First-principles data

We ran PBE0-D3(BJ) on the gas-phase reaction PbMe4 → PbMe3 + Me and found that its d_reactant(Pb-C), leaving ligand is 2.225 angstrom, its total WMBO to the leaving ligand is 0.87, its compliance-based force constant of the bond that breaks is 183 N/m, its Bader charge of the leaving ligand in the reactant is -0.30 e and its vertical electronic dissociation energy (unrelaxed fragments) is 280 kJ mol⁻¹.